First-principles data

compound  space group  functional  E<sub>form</sub> [eV/atom]
trigonal Th<sub>2</sub>ZrO<sub>6</sub> (thorium zirconium oxide)  P-3m1, trigonal  DFT-r2SCAN  -4.03
tetragonal TiNbV<sub>2</sub>N<sub>4</sub> (titanium niobium vanadium nitride)  P4/mmm, tetragonal  DFT-PBEsol  -1.36
orthorhombic In<sub>3</sub>GaAlSb<sub>5</sub> (indium gallium aluminum antimonide)  Imm2, orthorhombic  DFT-PBEsol  -0.08
rhombohedral Rb<sub>3</sub>NbSeTe<sub>3</sub>  R3m, rhombohedral  DFT-r2SCAN  -1.08